clean MgO(100) surface, surface Mg atom (bonded to 5 O; level with the surface's top heavy atom; one of 16 alike)
functional: r2SCAN+rVV10
shortest bond length Mg-O: 2.08 Å
longest bond length Mg-O: 2.10 Å